{"compound": "oxygen vacancy (V_O) close to the interface between amorphous Al2O3 and amorphous InGaZn4O7", "system": "interface 2, depth 2.1 Å into a-Al2O3, 3 aluminum neighbors", "method": "TASK", "remark": "one site in one model; one charge is only metastable; a nearby site is lower; a lower state of another sort isn't counted; not converged with the cell's size; a lower structure may be missing; the same calculation in HSE06 missed its lab check", "(+2/+1) charge transition level above the a-InGaZn4O7 VBM [eV]": 3.09, "(+2/0) charge transition level above the a-InGaZn4O7 VBM [eV]": 2.33}
{"compound": "interstitial O near the interface of amorphous HfO2 on amorphous InGaZn4O7", "system": "3.1 Å into the amorphous InGaZn4O7 from interface 1, bonded to 1 Ga + 1 In + 2 Zn at charge 0, bonded to 1 Ga + 1 In + 2 Zn at charge -2", "method": "r2SCAN", "remark": "one site in one model; the glass itself may hold the carrier; includes a wider rearrangement of the stack; the same calculation in HSE06 missed its lab check", "(0/-2) charge transition level above the a-InGaZn4O7 VBM [eV]": 0.94}